[r2SCAN+U] VMnF4 (space group P2/m), temperature: 300 (remark: without scattering by spins): lattice thermal conductivity along the most conductive direction at 300 K (BTE, r2SCAN+U) = 8.93 W m-1 K-1, κl,avg (300 K, isotopically pure, BTE, r²SCAN+U) = 5.58 W m-1 K-1, BTE-calculated LTC along the a axis at 300 K using r2SCAN+U = 3.85 W m-1 K-1, lattice contribution to the thermal conductivity along b at 300 K (Peierls–Boltzmann equation, r2SCAN with a Hubbard U correction) = 8.93 W m-1 K-1, phonon thermal conductivity in the c direction at 300 K from the BTE with r2SCAN+U force constants = 4.11 W m-1 K-1
[r2SCAN's bands fitted to HSE06's (with spin-orbit coupling)] ordered GeAs1.5P0.5 (space group Pmm2), temperature: 900, bands: hse06, carriers: holes, doping: 19: input bandgap (HSE06+SOC) = 1.58 eV